Calculated properties

Task: estimate the DFT (r2SCAN) result for BaAl₂PtAu (No. 107).
Answer: formation enthalpy -0.83 eV/atom

Task: estimate the vdW-DF-cx result for SrCaCdAsP (No. 36).
Answer: mh* (harmonic average over directions) 0.209 m₀